DFT results

Task: estimate the HSE06 ΔSCF on r2SCAN geometries result for an O atom (neighbours Ga at 1.84 Å (which has 5 O), Ga at 1.87 Å (5 O), In at 2.09 Å (4 O)) in low-density a-InGaZnO4 (ρ = 4.75 g/cm³) (sample 7, generated by quenching, no defect introduced) (remark: not checked against measurements; a learned potential made the glass).
Answer: core-level O 1s binding-energy shift (relative to its element's mean in the defect-free film) 0.21 eV

Task: estimate the HSE06-D3(BJ)//r2SCAN+rVV10 result for the reaction O-H* + SiMe(OMe)3 → O-SiMe(OMe)2* + MeOH (first ligand exchange) on OH-terminated α-cristobalite SiO2(101), 4.9 single SiOH/nm² (slab model with a 1.63 nm² lateral cell) (remark: not checked against measurements).
Answer: adsorption energy before reaction (negative if bound) -1.11 eV, reaction energy (from the separated reactants to the separated products) -0.82 eV, reaction energy (from the separated reactants to the separated products, at the best site found) -0.93 eV, reaction energy (from the separated reactants to the adsorbed products, before desorption) -1.16 eV and desorption energy of the gaseous product 0.34 eV

Task: estimate the PBEsol ΔSCF on r2SCAN+rVV10 geometries result for a surface Co atom (bonded to H and 7 Si; 0.6 Å below the adsorbate-free surface's top heavy atom) beside reacted SiH2(NEt2)2 (split into C8H21N2Si (on Co and Si) and H (on Co)) on bare CoSi2(111), ending in a Si-Co-Si trilayer (coverage 0.91 per nm²) (remark: its lab check passed, but had no case like this; other products may be lower).
Answer: core-level Co 2p3/2 binding-energy shift (relative to the substrate's own line) 0.01 eV

Task: estimate the r2SCAN result for ZrO2:Sr (Pca2₁, 3.12% cation-site substitution, 1.56% of O sites vacant for charge balance) ((001) film, +2% biaxial strain, one Zr31SrO63 SQS) (remark: not checked against measurements).
Answer: lattice constant a 5.403 Å, lattice constant b 5.179 Å and lattice constant c 5.066 Å

Task: estimate the RPBE//r2SCAN+rVV10 result for the reaction Cl* + H* → HCl(g) (recombinative desorption) at the two atoms of one dimer (Si-Cl and Sn-H) on clean Si(001)-(2×1) apart from the reaction site (slab model with a 2.36 nm² lateral cell) (remark: r2SCAN+rVV10 missed its lab check on barriers).
Answer: activation barrier 1.65 eV, reverse barrier (from the adsorbed products) 0.20 eV and overall barrier (largest rise from any state to a later one, desorption included) 1.65 eV

Q: What does PBEsol on rescaled r2SCAN geometries give for the V_Ni–Cl complex in NiSi (No. 62) (Cl with 5 Ni and 1 Si neighbors, one Si leaving its site to form the antisite Si_Ni, incl. vacancy formation, μ_Cl from HCl consumed and H2 released, μ_Ni from pure Ni) (remark: not checked against measurements)?
A: The solution energy (without zero-point energy) is 5.53 eV and the solution energy (with zero-point energy from r2SCAN) is 5.52 eV.

Q: What does HSE06+rVV10 on r2SCAN+rVV10 geometries give for one Na atom on free-standing monolayer 1H-WSe2 with two neighbouring Se vacancies in the upper face (remark: not checked against measurements)?
A: The barrier to pass through the sheet from where it lands (from above) is 6.13 eV and the barrier to pass through the sheet from where it lands (from below) is 5.56 eV.

Task: estimate the LDA on r2SCAN+rVV10 geometries result for an unsupported 6-cation-layer HfO2 (001) slab cleaved from the monoclinic P21/c phase (2 Cl in place of one O, substitution density 1 per 26 Å² on each surface) (remark: not checked against measurements).
Answer: surface energy (mean of both faces, relative to the crystal and free HCl and H2O at 0 K) 0.73 J/m2, energy relative to the bulk monoclinic (P21/c) phase and free HCl and H2O at 0 K 200.9 meV per cation, energy change from the bare film (per O replaced by 2 Cl, taking up HCl and giving off H2O, negative if favorable) -2.066 eV and magnitude of the difference between its faces' vacuum levels 0.00 eV

Q: What does rev-vdW-DF2//r2SCAN+rVV10 give for the etch step (*Ge)2(*SiF)SiF → the surface without it + SiF2(g) (SiF2 leaving, with its neighbour's F; Ge in place of two of the site's Si neighbours) on dimer-reconstructed Si(100)-(2×1) surface with each dimer atom capped by one F (periodic surface cell, 1.18 nm² in area) (remark: r2SCAN+rVV10 missed its lab check on desorption; for the first to leave a perfect terrace)?
A: The reaction energy (to the separated products) is 3.70 eV.

Task: estimate the optB88-vdW//rev-vdW-DF2 result for the reaction CH2NH* → CH2* + NH* on Si-terminated MnP-type RhSi(011) (axes b < a < c) (remark: the same calculation in rev-vdW-DF2 missed its lab check).
Answer: activation barrier from the adsorbed reactant 1.50 eV and energy of the transition state relative to the gas-phase reactant 0.03 eV

Task: estimate the r2SCAN-D4//ωB97X-D3(BJ) result for the gas-phase dissociative ionization e⁻ + Hf(tBu)Cl3 → HfCl3⁺ + tBu + 2 e⁻ (remark: not checked against measurements).
Answer: thermochemical threshold energy at 0 K 10.51 eV

Q: What does HSE06 on r2SCAN geometries give for a Ga atom (with a share of the trapped electrons; neighbours O at 1.90, 1.93, 2.05 and 2.19 Å; nearest metal Ga at 2.36 Å; 1.92 Å from the defect) at an O vacancy holding one H (charge -1; as H on metal; the missing O was bonded to 3 Ga; nearest metals Ga at 1.7 Å, Ga at 1.9 Å, Ga at 2.2 Å, Ga at 2.7 Å and Ga at 3.2 Å) in Ga2O3 in the amorphous phase (remark: such values missed their lab check; a learned potential made the glass; metals trap two of the electrons, and in HSE06 such forms are almost never as stable as charge +1)?
A: The quadrupole coupling C_Q of ⁷¹Ga is -31.0 MHz and the field-gradient asymmetry η is 0.61.